1. purple plague (Fm-3m, no. 225), H bound to the Au vacancy, H next to 4 Al: RPBE on rescaled r2SCAN geometries (remark: not checked against measurements) Eb of interstitial H to the vacancy (no ZPE, Eb > 0 for attraction) 0.86 eV, Eb(H–vacancy) for interstitial H (positive = bound, incl. r²SCAN ZPE) 0.95 eV
2. OsAl intermetallic (Pm-3m, no. 221), H bound to the Os vacancy, H next to 1 Os and 4 Al: r2SCAN+rVV10 on rescaled r2SCAN geometries (remark: not checked against measurements) Eb of interstitial H to the vacancy (no ZPE, Eb > 0 for attraction) 0.82 eV, Eb(H–vacancy) for interstitial H (positive = bound, incl. r²SCAN ZPE) 0.87 eV
3. titanium carbide (Fm-3m, no. 225), H bound to the C vacancy, H next to 6 Ti: r2SCAN+rVV10 on rescaled r2SCAN geometries (remark: not checked against measurements) Eb of interstitial H to the vacancy (no ZPE, Eb > 0 for attraction) 1.97 eV, Eb(H–vacancy) for interstitial H (positive = bound, incl. r²SCAN ZPE) 2.12 eV
4. W (Pm-3n), H trapped at a vacancy, the lowest of the inequivalent W sites, H next to 4 W: r2SCAN+rVV10 on rescaled r2SCAN geometries Eb of interstitial H to the vacancy (no ZPE, Eb > 0 for attraction) 0.94 eV, Eb(H–vacancy) for interstitial H (positive = bound, incl. r²SCAN ZPE) 1.03 eV
5. platinum (Fm-3m, no. 225), vacancy-trapped hydrogen, H next to 3 Pt: r2SCAN (remark: run without spin, though r2SCAN would give the crystal moments) Eb of interstitial H to the vacancy (no ZPE, Eb > 0 for attraction) 0.54 eV, interstitial H–vacancy binding energy including zero-point energy (positive = attractive) 0.55 eV
6. molybdenum mononitride (Pnma, no. 62), H bound to the Mo vacancy, H next to 1 N: r2SCAN (remark: not checked against measurements) Eb of interstitial H to the vacancy (no ZPE, Eb > 0 for attraction) 1.58 eV, interstitial H–vacancy binding energy including zero-point energy (positive = attractive) 1.54 eV
7. NbC (Fm-3m), H trapped at a vacancy of Nb, H next to 1 C: RPBE on rescaled r2SCAN geometries (remark: not checked against measurements) Eb of interstitial H to the vacancy (no ZPE, Eb > 0 for attraction) 1.88 eV, Eb(H–vacancy) for interstitial H (positive = bound, incl. r²SCAN ZPE) 1.92 eV
8. titanium aluminum nitride (Ti2AlN) (P63/mmc, no. 194), H bound to the Al vacancy, H next to 3 Ti: r2SCAN+rVV10 on rescaled r2SCAN geometries (remark: not checked against measurements) Eb of interstitial H to the vacancy (no ZPE, Eb > 0 for attraction) 1.22 eV, Eb(H–vacancy) for interstitial H (positive = bound, incl. r²SCAN ZPE) 1.20 eV
9. dititanium nitride (P42/mnm, no. 136), H bound to the Ti vacancy, H next to 3 Ti and 1 N: r2SCAN+rVV10 on rescaled r2SCAN geometries (remark: not checked against measurements) Eb of interstitial H to the vacancy (no ZPE, Eb > 0 for attraction) 0.38 eV, Eb(H–vacancy) for interstitial H (positive = bound, incl. r²SCAN ZPE) 0.40 eV
10. ruthenium (P63/mmc, no. 194), vacancy-trapped hydrogen, H next to 3 Ru: r2SCAN Eb of interstitial H to the vacancy (no ZPE, Eb > 0 for attraction) 0.50 eV, interstitial H–vacancy binding energy including zero-point energy (positive = attractive) 0.50 eV
11. IrAl intermetallic (Pm-3m, no. 221), H bound to the Al vacancy, H next to 2 Ir: r2SCAN (remark: not checked against measurements; the real crystal is probably full of vacancies, unlike this ideal one) Eb of interstitial H to the vacancy (no ZPE, Eb > 0 for attraction) 1.01 eV, interstitial H–vacancy binding energy including zero-point energy (positive = attractive) 1.02 eV
12. zirconium nitride (Fm-3m, no. 225), H bound to the N vacancy, H next to 6 Zr: PBEsol on rescaled r2SCAN geometries (remark: not checked against measurements) Eb of interstitial H to the vacancy (no ZPE, Eb > 0 for attraction) 1.99 eV, Eb(H–vacancy) for interstitial H (positive = bound, incl. r²SCAN ZPE) 2.10 eV
13. osmium (P63/mmc, no. 194), vacancy-trapped hydrogen, H next to 3 Os: RPBE on rescaled r2SCAN geometries Eb of interstitial H to the vacancy (no ZPE, Eb > 0 for attraction) 0.90 eV, Eb(H–vacancy) for interstitial H (positive = bound, incl. r²SCAN ZPE) 0.89 eV
14. zirconium diboride (P6/mmm, no. 191), H bound to the B vacancy, H next to 1 B: r2SCAN (remark: not checked against measurements) Eb of interstitial H to the vacancy (no ZPE, Eb > 0 for attraction) 1.88 eV, interstitial H–vacancy binding energy including zero-point energy (positive = attractive) 1.96 eV
15. ditantalum nitride (P-31m, no. 162), H bound to the Ta vacancy, H next to 3 Ta and 1 N: r2SCAN (remark: not checked against measurements) Eb of interstitial H to the vacancy (no ZPE, Eb > 0 for attraction) 0.73 eV, interstitial H–vacancy binding energy including zero-point energy (positive = attractive) 0.65 eV
16. trinickel aluminide (Pm-3m, no. 221), H bound to the Al vacancy, H next to 5 Ni, one Ni atom moved from its own site to a site of Al: r2SCAN (remark: not checked against measurements; run without spin, though r2SCAN would give the crystal moments; run without spin, though it lies lower with spin) Eb of interstitial H to the vacancy (no ZPE, Eb > 0 for attraction) 0.16 eV, interstitial H–vacancy binding energy including zero-point energy (positive = attractive) 0.17 eV
17. copper dialuminide (I4/mcm, no. 140), H bound to the Al vacancy, H next to 2 Al: r2SCAN (remark: not checked against measurements) Eb of interstitial H to the vacancy (no ZPE, Eb > 0 for attraction) 0.29 eV, interstitial H–vacancy binding energy including zero-point energy (positive = attractive) 0.29 eV